First-principles data

Q: What does PBEsol give for ordered Cd0.5Zn0.5Se0.5S0.5 (I2_12_12_1, #24) (remark: doubtful: it includes the strain energy of another functional's geometry)?
A: The energy of mixing from CdZnS2 and CdZnSe2 in the P-4m2 structure is 3.586 meV/atom.